Computed values

| formula | space group | theory | result |
|---|---|---|---|
| Al1 As2 In2 P1 | Pm | rev-vdW-DF2 | onset of strong absorption (10 per μm) 1.879 eV; reflectance at 589 nm 39.79 %; refractive index at 589 nm 4.229; extinction coefficient at 589 nm 0.867; refractive index at 193 nm 1.018; extinction coefficient at 193 nm 2.432 |
| BaSr3O8 | Pmm2 | HSE06 | onset of strong absorption (10 per μm) 5.990 eV; reflectance at 589 nm 6.788 %; refractive index at 589 nm 1.705; extinction coefficient at 589 nm 0.000; refractive index at 193 nm 1.869; extinction coefficient at 193 nm 0.172 |
| Al2 B1 Cu4 In1 S8 | C2 | HSE06 | onset of strong absorption (10 per μm) 3.709 eV; reflectance at 589 nm 18.51 %; refractive index at 589 nm 2.510; extinction coefficient at 589 nm 0.000; refractive index at 193 nm 2.599; extinction coefficient at 193 nm 1.100 |
| O5 Sn1 Te1 | C2/c | PBEsol | onset of strong absorption (10 per μm) 2.334 eV; reflectance at 589 nm 18.25 %; refractive index at 589 nm 2.452; extinction coefficient at 589 nm 0.286; refractive index at 193 nm 2.145; extinction coefficient at 193 nm 0.593 |
| Cr2 In3 O12 Sc1 | Amm2 | GW (G0W0 from r2SCAN) | onset of strong absorption (10 per μm) 4.312 eV; reflectance at 589 nm 14.47 %; refractive index at 589 nm 2.228; extinction coefficient at 589 nm 0.000; refractive index at 193 nm 2.290; extinction coefficient at 193 nm 1.216 |
| Ga2 Ge1 Mg1 N4 | Amm2 | HSE06 | onset of strong absorption (10 per μm) 4.287 eV; reflectance at 589 nm 15.68 %; refractive index at 589 nm 2.308; extinction coefficient at 589 nm 0.068; refractive index at 193 nm 2.630; extinction coefficient at 193 nm 0.499 |
| Ag2 Mg1 Se4 Sn1 | C2 | PBE0 | onset of strong absorption (10 per μm) 2.948 eV; reflectance at 589 nm 22.03 %; refractive index at 589 nm 2.769; extinction coefficient at 589 nm 0.029; refractive index at 193 nm 2.233; extinction coefficient at 193 nm 1.343 |
| Ag1 Au1 F6 | R-3 | PBEsol | onset of strong absorption (10 per μm) 0.533 eV; refractive index at 589 nm 1.068; refractive index at 193 nm 1.005 |
| Cd1 O3 Sn1 | R-3c | HSE06 | onset of strong absorption (10 per μm) 4.274 eV; reflectance at 589 nm 10.85 %; refractive index at 589 nm 1.982; extinction coefficient at 589 nm 0.000; refractive index at 193 nm 2.154; extinction coefficient at 193 nm 0.364 |
| BeAg2SiTe2Se2 | C2 | PBEsol | onset of strong absorption (10 per μm) 1.924 eV; reflectance at 589 nm 37.56 %; refractive index at 589 nm 3.891; extinction coefficient at 589 nm 1.003; refractive index at 193 nm 1.717; extinction coefficient at 193 nm 2.019 |
| Ba2 Ge1 N4 Si1 | I-4 | PBEsol | onset of strong absorption (10 per μm) 3.162 eV; reflectance at 589 nm 21.62 %; refractive index at 589 nm 2.738; extinction coefficient at 589 nm 0.000; refractive index at 193 nm 2.359; extinction coefficient at 193 nm 1.636 |
| Cu4In4Se5S3 | Imm2 | B3LYP | onset of strong absorption (10 per μm) 2.354 eV; reflectance at 589 nm 24.43 %; refractive index at 589 nm 2.910; extinction coefficient at 589 nm 0.341; refractive index at 193 nm 2.514; extinction coefficient at 193 nm 1.558 |